Simulation summary

Experimentally, unstrained VO2 (tetragonal VO2(R), P42/mnm) has a = 4.554, c = 2.856 Å (above the 68 C transition). Experimentally, unstrained VO2 (tetragonal, P42/mnm) has a density of 4.65 g/cm³ (theoretical density). We ran DFT-PBE on rutile VO2 [P42/mnm] (-1.2% uniaxial strain along [001]) and found that its a-axis length is 4.604 Å, its unit-cell parameter c is 2.808 Å, its mass per unit volume is 4.626 g/cm^3, its mean distance to the closest neighbouring atom is 1.918 Å, its shortest center-to-vertex distance in the O coordination polyhedron is 1.918 Å and its maximum distance from O to its first-shell neighbors is 1.949 Å.